DFT results

formula, symmetry, system, method, remark, result, measured
Ba3Ti2SnO9, No. 65, -, optB88-vdW, -, calculated band gap 2.31 eV, -
YZrPt2, No. 38, -, SevenNet-0 (machine-learned potential), -, formation energy -1.12 eV per atom, -
CuBiTe2, R-3m, -, DFT (PBEsol), -, formation energy -0.06 eV per atom, "CuBiTe2 (phase not stated): formation enthalpy -61.3 kJ/mol (298 K, EMF)"
LaScBr4Cl2, No. 6, "+1.5% uniaxial strain along [001], other dimensions held", DFT (LDA), doubtful, hole mass (harmonic mean over directions) 3.552 m_e, -
Ge3Si5, No. 38, +3% biaxial strain in the (001) plane, Tersoff (force field), -, lowest optical phonon at the zone centre (negative if imaginary) 122.4 cm⁻¹, -
Ge4S3Se, -, sheet, DFT (LDA), -, ionization potential 4.83 eV, -
Mg2CdZnO4, No. 99, -0.8% uniaxial strain along [110], DFT (PBEsol), -, "energy relative to the unstrained cell 0.380 meV/atom; uniaxial stress, positive in tension -1.342 GPa", -
wurtzite BeTe, No. 186, -, DFT (PBE), -, lattice constant a 3.993 Å; lattice constant c 6.591 Å; density 4.984 g/cm³; mean distance to the nearest neighbour 2.451 Å, "BeTe (zincblende, F-43m): density 5.09 g/cm³ (calculated (X-ray) density)"
Li5AgCl6, No. 12, +2% biaxial strain in the (010) plane, DFT (LDA), -, volume 16.6 Å³ per atom, -
moncheite (PtTe2), -, -1% biaxial strain in the (10-10) plane, MACE-MPA-0 (machine-learned potential), -, "energy relative to the unstrained cell 1.457 meV/atom; mean in-plane stress, positive in tension -0.912 GPa", -
theta-Al2O3, C2/m, "+2.4% uniaxial strain along [001], other dimensions held", DFT (PBEsol), -, "uniaxial stress, positive in tension 9.022 GPa", -
BaPbAl4Te8, No. 89, "+3% biaxial strain in the (001) plane, other dimensions held", DFT (PBE), -, mean distance to the nearest neighbour 2.799 Å; shortest distance from Al to its first shell of neighbours 2.652 Å; longest distance from Al to its first shell of neighbours 2.680 Å, -